DFT results

CsInSb in C2/m was studied in r2SCAN+rVV10 shifted to the HSE06 gap, where its refractive index at 589 nm nearly normal to the bc plane equals 3.23, its 589 nm refractive index for polarization 7° off the c-axis equals 3.97 and its n_b(589 nm) equals 4.09.
Within r2SCAN+U shifted to the HSE06 gap, La2NiOsO6 in R-3 is found to have a RI at 589 nm (polarization ⊥ c) of 2.19 and a n_c(589 nm) of 2.21.
Within r2SCAN+rVV10 shifted to the HSE06 gap, C2H2F5N3S in P21/c is found to have a RI at 589 nm (vibration direction 40° from a) of 1.56, a n_b(589 nm) of 1.59 and a 589 nm refractive index for polarization 17° off the c-axis of 1.66.
Within r2SCAN+rVV10 shifted to the HSE06 gap, Li2SrSnSe4 in I-42m is found to have a RI at 589 nm (polarization ⊥ c) of 2.55 and a n_c(589 nm) of 2.46.
Within r2SCAN+rVV10 shifted to the HSE06 gap, Rb3Ca2PaSe6 in C2/m is found to have a n(589 nm, E ⊥ ab) of 2.23, a n_b(589 nm) of 2.31 and an a-axis refractive index at 589 nm of 2.32.
Within r2SCAN+rVV10 shifted to the HSE06 gap, NaTl2InCl6 in I4/m is found to have a RI at 589 nm (polarization ⊥ c) of 1.92 and a n_c(589 nm) of 1.95.
tetragonal caesium lead bromide was studied in r2SCAN+rVV10 shifted to the HSE06 gap, where its RI at 589 nm (polarization ⊥ c) equals 2.16 and its n_c(589 nm) equals 2.27.
CoTiTaO6 in P42nm was studied in r2SCAN+U shifted to the HSE06 gap, where its RI at 589 nm (polarization ⊥ c) equals 2.45 and its n_c(589 nm) equals 2.62.
Within r2SCAN shifted to the HSE06 gap, VO2F (vanadium dioxide fluoride) in Cc is found to have a RI at 589 nm (vibration direction 25° from a) of 2.21, a n_b(589 nm) of 2.22 and a 589 nm refractive index for polarization 25° off the c-axis of 2.38.
InTa6Cl18 in R-3 was studied in r2SCAN shifted to the HSE06 gap, where its RI at 589 nm (polarization ⊥ c) equals 2.32 and its n_c(589 nm) equals 2.31.
Within r2SCAN+rVV10 shifted to the HSE06 gap, K2ScCrSe4 in P2/m is found to have a n (λ = 589 nm, E nearly ⊥ ab) of 2.63, a n_b(589 nm) of 3.17 and a RI at 589 nm (vibration direction 3° from a) of 3.20.
Within r2SCAN shifted to the HSE06 gap, Hg2GeSiP4 in I-4 is found to have a RI at 589 nm (polarization ⊥ c) of 4.26 and a n_c(589 nm) of 4.33.
Within r2SCAN shifted to the HSE06 gap, Sr3Al2NpO9 in P-3m1 is found to have a RI at 589 nm (polarization ⊥ c) of 2.09 and a n_c(589 nm) of 2.15.
Sr2PbCdCl8 in P2/m was studied in r2SCAN+rVV10 shifted to the HSE06 gap, where its 589 nm refractive index for polarization 45° off the c-axis equals 1.79, its RI at 589 nm (vibration direction 45° from a) equals 1.82 and its n_b(589 nm) equals 1.86.
Within r2SCAN+U shifted to the HSE06 gap, CoMnCr2O6 in R3 is found to have a RI at 589 nm (polarization ⊥ c) of 2.74 and a n_c(589 nm) of 2.76.
YbP5O14 in C2/c was studied in r2SCAN shifted to the HSE06 gap, where its n(589 nm) for E ⊥ bc equals 1.53, its n_b(589 nm) equals 1.54 and its n_c(589 nm) equals 1.56.
Within r2SCAN+rVV10 shifted to the HSE06 gap, CsPuSnCl6 in C2 is found to have a n(589 nm, E ⊥ ab) of 1.68, an a-axis refractive index at 589 nm of 1.71 and a n_b(589 nm) of 1.74.
Within r2SCAN+rVV10 shifted to the HSE06 gap, C20H17NO8S2 in P1 is found to have a RI at 589 nm (vibration direction 44° from a) of 1.57, a 589 nm refractive index for polarization 39° off the c-axis of 1.87 and a RI at 589 nm (vibration direction 24° from b) of 1.92.
Cs2Y2NpS6 in C2/m was studied in r2SCAN+rVV10 shifted to the HSE06 gap, where its n(589 nm, E ⊥ ab) equals 2.05, its RI at 589 nm (vibration direction 3° from a) equals 2.19 and its principal refractive index at 589 nm approximately along b* equals 2.20.
ordered W0.5Mo0.5Te1.5Se0.5 in P-6m2 was studied in r2SCAN shifted to the HSE06 gap+SOC, where its RI at 589 nm (polarization ⊥ c) equals 4.61 and its n_c(589 nm) equals 3.80.
CeTbAgS4 in Imma was studied in r2SCAN+rVV10 shifted to the HSE06 gap, where its a-axis refractive index at 589 nm equals 3.09, its n_b(589 nm) equals 3.14 and its n_c(589 nm) equals 3.18.
Within r2SCAN shifted to the HSE06 gap, KSnH3 in P21/m is found to have a 589 nm refractive index for polarization 7° off the c-axis of 2.12, a refractive index at 589 nm nearly normal to the bc plane of 2.27 and a n_b(589 nm) of 2.40.
GaVO4 (gallium orthovanadate) in Pnc2 was studied in r2SCAN shifted to the HSE06 gap, where its a-axis refractive index at 589 nm equals 2.67, its n_b(589 nm) equals 2.72 and its n_c(589 nm) equals 2.38.
MnGe4Se5 in I4 was studied in r2SCAN shifted to the HSE06 gap, where its RI at 589 nm (polarization ⊥ c) equals 5.58 and its n_c(589 nm) equals 4.96.